DFT results

| Formula | Symmetry | Case | Theory | Remark | Electron affinity [eV] |
|---|---|---|---|---|---|
| cubic ThPdSn | #216 | (110) slab, 14.2 Å film | HSE | - | 3.27 |
| SrCaTi₂O₆ | - | (100)-cut slab, about 8 Å thick, with S for the outermost O | GGA-PBE | - | 5.64 |
| rhombohedral MgZnO₂ | #160 | (112̄0) slab, 8.2 Å film | GGA-PBE | - | 3.73 |
| hexagonal Sc₂CO | #187 | (112̄0) slab, 7.5 Å film | GGA-PBE | - | 2.53 |
| tetragonal SiSe₂ (silicon diselenide) | #122 | (110) slab, 12.1 Å film | AM05 | - | 4.16 |
| TiPt₂S₂Se₄ | - | 2D form | GGA-PBE | doubtful | 4.83 |
| trigonal GaAlNP | #156 | (112̄0) slab, 5.2 Å film | HSE | - | 3.72 |
| CdI2-type nickel dioxide | - | 2D form, 3 layers | HSE | - | 7.00 |